DFT results

formula; space group; case; theory; distance from the As atom to its nearest neighbour, Se (charge +3) [Å]; displacement of the As atom from the lattice site (charge +3) [Å]; distance from the As atom to its nearest neighbour, Se (charge +2) [Å]; displacement of the As atom from the lattice site (charge +2) [Å]; distance from the As atom to its nearest neighbour, Se (charge 0) [Å]; displacement of the As atom from the lattice site (charge 0) [Å]
cubic ordered Mg0.25Zn0.75Se; P-43m, no. 215; As_{Mg} center, chemically ordered alloy; DD-RSH-CAM; 2.36; 0.03; 2.46; 0.02; 2.56; 0.65